First-principles data

crystal  space group  functional  E_form [eV/atom]
B2 MoW  -  PET-OMat-S (machine-learned potential)  0.0
TaZrHf₂N₄  I-4m2, no. 119  DFT-r2SCAN  -1.7